With DFT (PBE), we obtain for InSc$_{3}$O$_{6}$ (Cm, no. 8) (same cell size and shape as InGa$_{3}$O$_{6}$) a mean distance to the nearest neighbour of 1.965 Å and a mean distance from the Sc site to its first shell of neighbours of 2.000 Å. With DFT (LDA), we obtain for CuAlSe$_{2}$ (Amm2, no. 38) (under biaxial strain of +2% in the (001) plane) a density of states within about 0.2 eV of the Fermi level of 0.223 states/eV per atom and a mean Fermi velocity of 7.990 10⁵ m/s. With PBEsol0, we obtain for Y$_{2}$ScBiO$_{6}$ (R3, no. 146) a theoretical smallest direct gap of 4.873 eV. With optB86b-vdW, we obtain for NbWSe4 (P-6m2) a density of states within about 0.2 eV of the Fermi level of 0.468 states/eV per atom.